MACE-MPA-0 (machine-learned potential) gives YInAl2N4 (Pmmm) a ΔEf of -0.67 eV per atom. revPBE predicts that a two-dimensional (2D) nanosheet of germanium(II) bromide has an electron affinity of 4.23 eV. DFT (PBE) gives CsLaNF (R3m, rhombohedral) (-1.5% [11-20] uniaxial strain) a c lattice constant of 21.57 Å, a ρ of 5.521 g/cm3, a mean nearest-neighbor separation of 2.666 Å, a shortest La nearest-neighbour distance of 2.396 Å, a maximum first-shell bond length around lanthanum of 2.412 Å and a mean ε_trans of 0.438 %. MS2 predicts that ordered PbHf0.5Ti0.5O3 (Pmm2, orthorhombic) (remark: doubtful) has a directionally averaged hole effective mass (harmonic mean) of 0.534 m₀. PBE+D3(BJ) predicts that In8Te2Se3S3 (Pm) (+1.5% biaxial strain in the (001) plane) has a lattice parameter a of 7.074 Å, a lattice parameter b of 4.102 Å, a c lattice constant of 16.57 Å, a ρ of 5.205 g/cm3, a mean nearest-neighbor separation of 2.627 Å and a shortest S nearest-neighbour distance of 2.540 Å. PBE+U predicts that K2MnP2O7 (P-42_1m, tetragonal) has a ΔEf of -2.66 eV per atom. r2SCAN meta-GGA gives Au3Cu3Sn2 (Amm2, orthorhombic) (-4.5% [010] uniaxial strain) a V/N of 16.9 A^3/atom. r2SCAN meta-GGA predicts that YSc3InN5 (Cm, monoclinic) (+2.4% [010] uniaxial strain) has a theoretical bandgap of 1.06 eV. r2SCAN meta-GGA gives LiH2OCl (Cmcm, orthorhombic) (under biaxial strain of +1.5% in the (100) plane, other dimensions fixed) an electron effective mass m* of 0.47 m₀. DFT (PBEsol) gives Ge2SiN4 (P2_1/m, monoclinic) (-1% [100] uniaxial strain) an E_strain of 0.918 meV/atom and a uniaxial tensile stress (negative in compression) of -2.187 GPa. BLYP predicts that orthorhombic potassium metaniobate (relaxed from orthorhombic Amm2) (remark: doubtful: it includes the strain energy of another functional's geometry) has an energy relative to the P4mm phase of -2.04 meV/atom. DFT (PBE) gives MoCo (P4/mmm, tetragonal) (remark: without LO-TO splitting) a highest optical phonon frequency at Γ of 230 cm⁻¹. revPBE predicts that AuCl (Fm-3m) (remark: doubtful: the cell is unstable against strain in DFT) has an elastic constant C11 of 18.01 GPa, an elastic constant C12 of 54.60 GPa and an elastic constant C44 of 1.09 GPa. MACE-MPA-0 (machine-learned potential) gives WTi3Si2Ta2 (Pm, monoclinic) (remark: without LO-TO splitting) a highest optical phonon frequency at Γ of 326 cm⁻¹. SCAN predicts that GaH2F (P4/mmm) has a density of states within about 0.2 eV of the Fermi energy of 0.057 states/eV per atom. PET-OMAD-S (machine-learned potential) predicts that NaKHgTe2 (P-4m2, tetragonal) (remark: without LO-TO splitting) has a highest optical phonon frequency at Γ of 160 cm⁻¹.